DFT results

| Formula | Space group | Functional | G-modulus [GPa] | E [GPa] |
|---|---|---|---|---|
| cubic Al1 Pt2 Sc1 | No. 225 | PBEsol | 17 | 49 |
| hP12-WB2 | P63/mmc | r2SCAN | 238 | 578 |